DFT results

Crystal, Symmetry, Method, Volume [Å³ per atom]
Be₂Cd₅S₇, R3m, GGA-PBEsol, 21.6